With r2SCAN meta-GGA, we obtain for a Zn atom (bonded to 4 O; 2.99 Å from the defect) at an O vacancy holding two H (charge +2; as one H on metal and a hydroxyl; the missing O was bonded to 2 In and 2 Zn; nearest metals In at 2.1 Å, Zn at 2.1 Å, Zn at 2.4 Å, In at 2.8 Å and Zn at 3.0 Å) in In-Zn-O in the amorphous phase (In:Zn at. ratio 1:2) (remark: such values missed their lab check; a learned potential made the glass) a ⁶⁷Zn NQCC (C_Q) of 30.5 MHz and a ηQ of 0.76.
With r2SCAN meta-GGA, we obtain for Sr-substituted Pbca HfO2 (antipolar orthorhombic), Sr/(all cations) = 6.25%, compensating O vacancy site fraction = 3.12% (in-plane lattice fixed to the polar phase's (111) plane at 0% biaxial strain, most stable orientation of this phase, one Hf30Sr2O62 special quasirandom structure) (remark: not checked against measurements) a shortest edge length of the pseudo-cubic unit cell of 5.039 angstrom, an intermediate pseudo-cubic cell parameter of 5.132 angstrom and a longest pseudocubic lattice parameter of 5.263 angstrom.